Calculated properties

At the RPBE//r²SCAN+rVV10 level, the reaction Si2H6(g) → SiH3* + SiH3* (dissociative adsorption) at two neighbouring top atoms (bare Si and bare Si) on otherwise H-covered Si(111) (1.15 nm² cell) (remark: not checked against measurements) shows an adsorption energy before reaction (negative if bound) of 0.27 eV and a reaction energy (from the separated reactants to the product) of -2.05 eV.